Computed values

Compound	Symmetry	Functional	Remark	Result
SrPt<sub>3</sub>Ga<sub>2</sub>	P6/mmm, no. 191	HSE	-	lowest q = 0 optical phonon frequency ν<sub>opt</sub> (minus sign if imaginary) 47.99 cm^-1
ordered In<sub>0.25</sub>Ga<sub>0.75</sub>As	R3m, no. 160	PET-OMat-S (machine-learned potential)	-	formation energy -0.29 eV per atom
TiTa2Nb5	I4/mmm	WC	doubtful: it includes the strain energy of another functional's geometry	formation energy 0.02 eV per atom
ordered Cd<sub>0.25</sub>Zn<sub>0.75</sub>O	Amm2, no. 38	r2SCAN+D3(BJ)	doubtful: it includes the strain energy of another functional's geometry	formation energy -1.48 eV per atom